Simulation summary

compound & case & functional & remark & result \\
\hline
melt-quenched amorphous InGaZnO4 (quench rate 3 K/ps) & Zn atom (bonded to 4 O; 2.51 Å from the defect) at interstitial H (charge -1; as H on metal; nearest metals Zn at 1.8 Å, In at 1.9 Å, Zn at 2.5 Å, In at 3.4 Å and Zn at 3.5 Å) & LAK on r2SCAN geometries & such values missed their lab check; a learned potential made the glass; usually not the lowest form at this charge; includes a lasting rearrangement of the glass & ⁶⁷Zn quadrupole coupling C_Q (eQV_zz/h) -16.1 MHz \\
a-In–Ga–Zn–O with cation ratio In:Ga:Zn = 1:3:6 & Zn atom (bonded to 4 O at 1.97 to 2.02 Å), defect-free quenched configuration #2 & DFT (r2SCAN) & such values missed their lab check; a learned potential made the glass & ⁶⁷Zn quadrupole coupling C_Q (eQV_zz/h) 17.0 MHz; quadrupole asymmetry parameter η 0.33 \\
amorphous In-Zn oxide (In:Zn = 1:3) & Zn atom (bonded to 4 O at 1.90 to 2.06 Å), defect-free, quenched sample 1 & HSE06 on r2SCAN geometries & such values missed their lab check; a learned potential made the glass & ⁶⁷Zn quadrupole coupling C_Q (eQV_zz/h) 27.0 MHz \\
a-In–Ga–Zn–O with cation ratio In:Ga:Zn = 1:1:4 & Zn atom (bonded to 6 O; 3.29 Å from the defect) at an O vacancy (charge 0; the missing O was bonded to 1 In and 3 Zn; nearest metals Zn at 1.5 Å, Zn at 1.7 Å, Zn at 1.8 Å, In at 2.3 Å and Zn at 3.3 Å) & LAK on r2SCAN geometries & such values missed their lab check; a learned potential made the glass & ⁶⁷Zn quadrupole coupling C_Q (eQV_zz/h) 14.4 MHz \\
Ga-Zn-O in the amorphous phase (Ga:Zn at. ratio 1:2) & Zn atom (with a share of the trapped electrons; neighbours O at 1.99, 2.04 and 2.06 Å; nearest metal Ga at 2.57 Å; 1.63 Å from the defect) at an O vacancy (charge 0; the missing O was bonded to 1 Ga and 2 Zn; nearest metals Ga at 1.5 Å, Zn at 1.6 Å, Zn at 2.0 Å, Ga at 3.1 Å and Zn at 3.6 Å) & LAK on r2SCAN geometries & such values missed their lab check; a learned potential made the glass; the sign means little, as η is near 1 & ⁶⁷Zn quadrupole coupling C_Q (eQV_zz/h) -9.5 MHz; quadrupole asymmetry parameter η 0.86 \\
amorphous In-Ga-Zn oxide (In:Ga:Zn = 1:1:2) & Zn atom (bonded to 4 O at 1.90 to 2.10 Å), defect-free, quenched sample 1 & HSE06 on r2SCAN geometries & such values missed their lab check; a learned potential made the glass & ⁶⁷Zn quadrupole coupling C_Q (eQV_zz/h) 22.6 MHz \\
a-In–Ga–Zn–O with cation ratio In:Ga:Zn = 1:2:1 & Zn atom (bonded to 4 O; 3.26 Å from the defect) at an O vacancy holding one H (charge +1; as H on metal; the missing O was bonded to 2 In and 1 Ga; nearest metals In at 2.0 Å, In at 2.1 Å, Ga at 3.0 Å, In at 3.3 Å and Zn at 3.3 Å) & DFT (r2SCAN) & such values missed their lab check; a learned potential made the glass & ⁶⁷Zn quadrupole coupling C_Q (eQV_zz/h) -16.2 MHz; quadrupole asymmetry parameter η 0.41 \\
Ga-Zn-O in the amorphous phase (Ga:Zn at. ratio 1:5) & Zn atom (bonded to 4 O; 3.44 Å from the defect) at an O vacancy (charge 0; the missing O was bonded to 4 Zn; nearest metals Zn at 1.5 Å, Zn at 1.7 Å, Zn at 2.0 Å, Zn at 2.1 Å and Zn at 2.8 Å) & HSE06 on r2SCAN geometries & such values missed their lab check; a learned potential made the glass & ⁶⁷Zn quadrupole coupling C_Q (eQV_zz/h) 19.1 MHz \\
In-Zn-O in the amorphous phase (In:Zn at. ratio 1:5) & Zn atom (neighbours O at 1.96, 2.02 and 2.03 Å; H at 1.66 Å; nearest metal Zn at 2.83 Å; 1.66 Å from the defect) at an O vacancy holding one H (charge +1; as H on metal; the missing O was bonded to 4 Zn; nearest metals Zn at 2.0 Å, Zn at 2.1 Å, Zn at 2.2 Å, Zn at 2.6 Å and Zn at 3.6 Å) & LAK on r2SCAN geometries & such values missed their lab check; a learned potential made the glass; includes a lasting rearrangement of the glass & ⁶⁷Zn quadrupole coupling C_Q (eQV_zz/h) -19.1 MHz; quadrupole asymmetry parameter η 0.89 \\